formula; symmetry; theory; result
Ba2Zn4Ga3Si (barium zinc gallium silicide); P-4m2; r²SCAN; "unscreened intraband plasma energy 4.52 eV; minimum unscreened plasma energy over polarizations 3.19 eV; lowest volume plasmon energy E_p 11.46 eV; LSPR quality factor −ε′/ε″ (λ = 633 nm) 0.03; opaque-surface solar absorptance α_sol 39 %; luminous transmittance of a 10 nm thick film 26 %"
intermetallic LaPt2Zn3; P6/mmm; r²SCAN; "unscreened intraband plasma energy 5.94 eV; minimum unscreened plasma energy over polarizations 4.29 eV; lowest volume plasmon energy E_p 12.09 eV; LSPR quality factor −ε′/ε″ (λ = 633 nm) 0.91; opaque-surface solar absorptance α_sol 33 %; luminous transmittance of a 10 nm thick film 45 %"
Rb2K6Au2O (rubidium potassium gold oxide); P-31m; r²SCAN; "unscreened intraband plasma energy 1.99 eV; minimum unscreened plasma energy over polarizations 1.24 eV; lowest volume plasmon energy E_p 2.03 eV; optical transparency window width ΔE above the plasmon 0.16 eV; LSPR quality factor −ε′/ε″ (λ = 633 nm) 0.95; opaque-surface solar absorptance α_sol 57 %"
intermetallic SrAuAl2; Cmcm; r²SCAN; "unscreened intraband plasma energy 3.56 eV; minimum unscreened plasma energy over polarizations 2.55 eV; lowest volume plasmon energy E_p 12.93 eV; LSPR quality factor −ε′/ε″ (λ = 633 nm) 0.42; opaque-surface solar absorptance α_sol 38 %; luminous transmittance of a 10 nm thick film 33 %"
intermetallic LaZn3; R-3m; r²SCAN; "unscreened intraband plasma energy 4.24 eV; minimum unscreened plasma energy over polarizations 4.02 eV; lowest volume plasmon energy E_p 12.19 eV; LSPR quality factor −ε′/ε″ (λ = 633 nm) 0.39; opaque-surface solar absorptance α_sol 33 %; luminous transmittance of a 10 nm thick film 19 %"
intermetallic CaZn3Al4; P4/mmm; r²SCAN; "unscreened intraband plasma energy 5.62 eV; minimum unscreened plasma energy over polarizations 3.93 eV; lowest volume plasmon energy E_p 13.55 eV; opaque-surface solar absorptance α_sol 37 %; luminous transmittance of a 10 nm thick film 12 %; hyperbolic bandwidth 0.00 eV"
BaZnP2 (barium zinc phosphide); I4/mmm; r²SCAN; "unscreened intraband plasma energy 3.68 eV; minimum unscreened plasma energy over polarizations 0.17 eV; lowest volume plasmon energy E_p 1.95 eV; optical transparency window width ΔE above the plasmon 0.00 eV; opaque-surface solar absorptance α_sol 55 %; luminous transmittance of a 10 nm thick film 72 %"
Ni6ZnB2; Immm; r²SCAN; "unscreened intraband plasma energy 2.77 eV; minimum unscreened plasma energy over polarizations 2.42 eV; lowest volume plasmon energy E_p 19.51 eV; LSPR quality factor −ε′/ε″ (λ = 633 nm) 0.30; opaque-surface solar absorptance α_sol 35 %; luminous transmittance of a 10 nm thick film 22 %"
intermetallic Sc4NiZn2Ga; R-3m; r²SCAN; "unscreened intraband plasma energy 3.76 eV; minimum unscreened plasma energy over polarizations 3.69 eV; lowest volume plasmon energy E_p 13.59 eV; opaque-surface solar absorptance α_sol 48 %; luminous transmittance of a 10 nm thick film 31 %; hyperbolic bandwidth 0.00 eV"
K2AgCu2Cl6 (potassium silver copper chloride); C2/m; r²SCAN+U+rVV10; "unscreened intraband plasma energy 1.43 eV; minimum unscreened plasma energy over polarizations 0.18 eV; lowest volume plasmon energy E_p 1.25 eV; onset of interband transitions 0.33 eV; optical transparency window width ΔE above the plasmon 0.00 eV; opaque-surface solar absorptance α_sol 86 %"
intermetallic Ag3ZnGa6; P-3m1; r²SCAN; "unscreened intraband plasma energy 7.42 eV; minimum unscreened plasma energy over polarizations 5.77 eV; lowest volume plasmon energy E_p 12.28 eV; LSPR quality factor −ε′/ε″ (λ = 633 nm) 1.3; opaque-surface solar absorptance α_sol 17 %; luminous transmittance of a 10 nm thick film 13 %"
CrMnRuSi; F-43m; r²SCAN; "unscreened intraband plasma energy 3.64 eV; lowest volume plasmon energy E_p 19.77 eV; opaque-surface solar absorptance α_sol 52 %; luminous transmittance of a 10 nm thick film 22 %; mean interband ε″ (800–2500 nm) 12"
YSc2AgO (yttrium scandium silver oxide); P4/mmm; r²SCAN; "unscreened intraband plasma energy 2.47 eV; minimum unscreened plasma energy over polarizations 2.20 eV; lowest volume plasmon energy E_p 7.50 eV; opaque-surface solar absorptance α_sol 50 %; luminous transmittance of a 10 nm thick film 28 %; hyperbolic bandwidth 0.00 eV"
intermetallic Zr2MnGa; P4/mmm; r²SCAN; "unscreened intraband plasma energy 2.87 eV; minimum unscreened plasma energy over polarizations 1.64 eV; lowest volume plasmon energy E_p 15.54 eV; LSPR quality factor −ε′/ε″ (λ = 633 nm) 0.17; opaque-surface solar absorptance α_sol 41 %; luminous transmittance of a 10 nm thick film 24 %"
intermetallic SrYIn6; P4/mmm; r²SCAN; "unscreened intraband plasma energy 5.91 eV; minimum unscreened plasma energy over polarizations 5.82 eV; lowest volume plasmon energy E_p 11.73 eV; LSPR quality factor −ε′/ε″ (λ = 633 nm) 1.1; opaque-surface solar absorptance α_sol 24 %; luminous transmittance of a 10 nm thick film 21 %"
intermetallic TaV3Mn4; Pmmm; r²SCAN; "unscreened intraband plasma energy 4.62 eV; minimum unscreened plasma energy over polarizations 4.25 eV; lowest volume plasmon energy E_p 16.50 eV; opaque-surface solar absorptance α_sol 45 %; luminous transmittance of a 10 nm thick film 23 %; hyperbolic bandwidth 0.00 eV"
La4Mg7Ge6 (lanthanum magnesium germanide); C2/m; r²SCAN; "unscreened intraband plasma energy 1.78 eV; minimum unscreened plasma energy over polarizations 1.32 eV; lowest volume plasmon energy E_p 13.33 eV; opaque-surface solar absorptance α_sol 51 %; luminous transmittance of a 10 nm thick film 22 %; hyperbolic bandwidth 0.00 eV"
La2Mg3Ag2; C2/m; r²SCAN; "unscreened intraband plasma energy 3.68 eV; minimum unscreened plasma energy over polarizations 3.01 eV; lowest volume plasmon energy E_p 10.67 eV; LSPR quality factor −ε′/ε″ (λ = 633 nm) 0.67; opaque-surface solar absorptance α_sol 33 %; luminous transmittance of a 10 nm thick film 32 %"
TaMo3; Cmmm; r²SCAN; "unscreened intraband plasma energy 7.35 eV; minimum unscreened plasma energy over polarizations 7.11 eV; lowest volume plasmon energy E_p 11.00 eV; LSPR quality factor −ε′/ε″ (λ = 633 nm) 0.09; opaque-surface solar absorptance α_sol 34 %; luminous transmittance of a 10 nm thick film 17 %"
Mn2CoGe (manganese cobalt germanide); P4/mmm; r²SCAN; "unscreened intraband plasma energy 5.04 eV; minimum unscreened plasma energy over polarizations 4.81 eV; lowest volume plasmon energy E_p 17.67 eV; opaque-surface solar absorptance α_sol 44 %; luminous transmittance of a 10 nm thick film 28 %; hyperbolic bandwidth 0.00 eV"
Pd3CuS (palladium copper sulfide); P21; r²SCAN; "unscreened intraband plasma energy 2.94 eV; minimum unscreened plasma energy over polarizations 2.68 eV; LSPR quality factor −ε′/ε″ (λ = 633 nm) 0.29; opaque-surface solar absorptance α_sol 39 %; luminous transmittance of a 10 nm thick film 25 %; hyperbolic bandwidth 0.00 eV"
Sr4InS5 (strontium indium sulfide); I4; r²SCAN+rVV10; "unscreened intraband plasma energy 1.53 eV; minimum unscreened plasma energy over polarizations 0.22 eV; lowest volume plasmon energy E_p 1.08 eV; onset of interband transitions 2.10 eV; optical transparency window width ΔE above the plasmon 1.02 eV; opaque-surface solar absorptance α_sol 79 %"
Hf4AlAs; I422; r²SCAN; "unscreened intraband plasma energy 2.87 eV; minimum unscreened plasma energy over polarizations 2.53 eV; lowest volume plasmon energy E_p 18.87 eV; opaque-surface solar absorptance α_sol 47 %; luminous transmittance of a 10 nm thick film 25 %; hyperbolic bandwidth 0.00 eV"
intermetallic LaRuIr2Ga4; R-3m; r²SCAN; "unscreened intraband plasma energy 3.81 eV; minimum unscreened plasma energy over polarizations 2.43 eV; lowest volume plasmon energy E_p 16.44 eV; opaque-surface solar absorptance α_sol 46 %; luminous transmittance of a 10 nm thick film 29 %; hyperbolic bandwidth 0.00 eV"
intermetallic AuSn3; I4/mmm; r²SCAN; "unscreened intraband plasma energy 7.90 eV; minimum unscreened plasma energy over polarizations 4.02 eV; lowest volume plasmon energy E_p 11.93 eV; LSPR quality factor −ε′/ε″ (λ = 633 nm) 1.2; opaque-surface solar absorptance α_sol 18 %; luminous transmittance of a 10 nm thick film 12 %"
intermetallic Sc2AgZn16; R3m; r²SCAN; "unscreened intraband plasma energy 3.86 eV; lowest volume plasmon energy E_p 12.44 eV; opaque-surface solar absorptance α_sol 36 %; luminous transmittance of a 10 nm thick film 17 %; hyperbolic bandwidth 0.00 eV; mean interband ε″ (800–2500 nm) 48"
intermetallic MgNiPt2; Cmmm; r²SCAN; "unscreened intraband plasma energy 6.02 eV; minimum unscreened plasma energy over polarizations 5.70 eV; LSPR quality factor −ε′/ε″ (λ = 633 nm) 0.41; opaque-surface solar absorptance α_sol 33 %; luminous transmittance of a 10 nm thick film 24 %; hyperbolic bandwidth 0.00 eV"
SrNi2Zn; R-3m; r²SCAN; "unscreened intraband plasma energy 4.71 eV; minimum unscreened plasma energy over polarizations 2.76 eV; lowest volume plasmon energy E_p 6.09 eV; LSPR quality factor −ε′/ε″ (λ = 633 nm) 0.11; opaque-surface solar absorptance α_sol 43 %; luminous transmittance of a 10 nm thick film 31 %"
Mg5Sn2Si2 (magnesium tin silicide); Cmce; r²SCAN; "unscreened intraband plasma energy 4.38 eV; minimum unscreened plasma energy over polarizations 0.89 eV; lowest volume plasmon energy E_p 13.74 eV; LSPR quality factor −ε′/ε″ (λ = 633 nm) 0.07; opaque-surface solar absorptance α_sol 36 %; luminous transmittance of a 10 nm thick film 14 %"
intermetallic Mg4Ag2ZnGa2; P-1; r²SCAN; "unscreened intraband plasma energy 5.44 eV; minimum unscreened plasma energy over polarizations 4.89 eV; lowest volume plasmon energy E_p 11.41 eV; LSPR quality factor −ε′/ε″ (λ = 633 nm) 0.66; opaque-surface solar absorptance α_sol 24 %; luminous transmittance of a 10 nm thick film 13 %"
intermetallic Rh5GaSn2; Pbam; r²SCAN; "unscreened intraband plasma energy 2.28 eV; minimum unscreened plasma energy over polarizations 1.99 eV; lowest volume plasmon energy E_p 19.90 eV; LSPR quality factor −ε′/ε″ (λ = 633 nm) 0.19; opaque-surface solar absorptance α_sol 41 %; luminous transmittance of a 10 nm thick film 21 %"
intermetallic MoMnFe2; F-43m; r²SCAN; "unscreened intraband plasma energy 4.66 eV; lowest volume plasmon energy E_p 9.91 eV; opaque-surface solar absorptance α_sol 38 %; luminous transmittance of a 10 nm thick film 15 %; mean interband ε″ (800–2500 nm) 44"